Mg2Cd (Fm-3m), on the lattice of Mg2Sn by PBE → calculated band gap 0.00 eV
NbMoCN (P3m1) by PBE → density of states within about 0.2 eV of the Fermi level 0.190 states/eV per atom, mean Fermi velocity 3.558 10⁵ m/s
face-centered cubic Al, uniaxial strain ε = -2% along [111] by PBE → calculated band gap 0.00 eV; vs observed: unstrained Al (Fm-3m): band gap = 0 eV (a metal, no gap)
NbAl2 (I4/mmm), on the lattice of MoAl2 by PBEsol → mean distance to the nearest neighbour 2.682 Å, mean distance from the Nb site to its 14 nearest neighbours 2.888 Å